Calculations on a neutral Te interstitial (Te_i) in Cd3ZnSe2Te2 (No. 25) (supercell of 32 atoms) with HSE yield a largest shift of a host atom of 1.474 Å.
Calculations on a neutral H interstitial defect (H_i) in InGaF6 (No. 163) (supercell of 48 atoms) with r²SCAN yield a largest shift of a host atom of 0.314 Å.
Calculations on a neutral H interstitial in CdO (P63mc) (32-atom cell) with r²SCAN yield a largest shift of a host atom of 0.718 Å.
With r²SCAN, we obtain for a neutral Cu interstitial defect (Cu_i) in Ge3P4 (No. 215) (supercell of 28 atoms) a largest shift of a host atom of 0.197 Å.
With r²SCAN, we obtain for a neutral H interstitial defect (H_i) in KNiAu3C6N6 (No. 149) (supercell of 34 atoms) a largest shift of a host atom of 1.067 Å.
With r²SCAN, we obtain for a neutral O interstitial in YAlSi (P31m) (27-atom cell) a largest shift of a host atom of 0.275 Å.
Calculations on a neutral As interstitial (As_i) in Ca8As5P (No. 82) (supercell of 28 atoms) with r²SCAN yield a largest shift of a host atom of 0.376 Å.
With r²SCAN, we obtain for a neutral Se vacancy (6-fold site) in SrCaMnSe3 (Cmcm) (36-atom cell) (remark: not the ground state) a largest shift of a host atom of 0.309 Å.
With r²SCAN, we obtain for a neutral Sb interstitial (Sb_i) in Al6As5Sb (No. 25) (supercell of 48 atoms) a largest shift of a host atom of 2.760 Å.
Calculations on a neutral Ar interstitial defect (Ar_i) in PbSn5Se6 (No. 12) (supercell of 36 atoms) with r²SCAN (remark: doubtful: the cells may differ in a second way, such as a distortion that only some of them made, so their differences needn't come from the stated change) yield a largest shift of a host atom of 2.763 Å.
With r²SCAN, we obtain for a neutral C interstitial defect (C_i) in Y4GeBiSe2 (No. 10) (supercell of 32 atoms) a largest shift of a host atom of 0.328 Å.
Calculations on a neutral Sn interstitial (Sn_i) in Pb4Cd3SnSe8 (No. 6) (supercell of 32 atoms) with r²SCAN (remark: doubtful: a label or description may not fit the structure that was computed) yield a largest shift of a host atom of 3.875 Å.
Calculations on a neutral Sn interstitial (Sn_i) in SnGe5 (No. 164) (supercell of 36 atoms) with GGA-PBEsol (remark: doubtful: the cell, or its vacuum, may be too small for this result) yield a largest shift of a host atom of 2.046 Å.
Calculations on a neutral C interstitial in Ca2Zn3GaGe4 (P-4m2) (30-atom cell) with r²SCAN yield a largest shift of a host atom of 0.513 Å.
Calculations on a neutral Cu interstitial (Cu_i) in BaAg2CuF8 (No. 82) (supercell of 24 atoms) with r²SCAN yield a largest shift of a host atom of 2.041 Å.
With r²SCAN, we obtain for a neutral Nb-on-Al antisite (site 3 of 6) in Ta2NbNi3Al6 (Cm) (36-atom cell) a largest shift of a host atom of 0.172 Å.